Calculated properties

- Ta₄OsFe₂Ir (R-3m): PW91 DOS within ~0.2 eV of EF 0.811 states/eV per atom, spin polarization around the Fermi energy 25.50 %, maximum local spin moment 1.840 μB